DFT results

crystal & case & theory & remark & lowest segregation energy E_seg,min with respect to the most stable solute site in bulk Mo (negative if bound) [eV] \\
\hline
Mg impurity in a Σ7 [-111](321) symmetric tilt boundary of BCC Mo & 1.08 solute atoms/nm² & r²SCAN & this method missed its lab check & -0.50 \\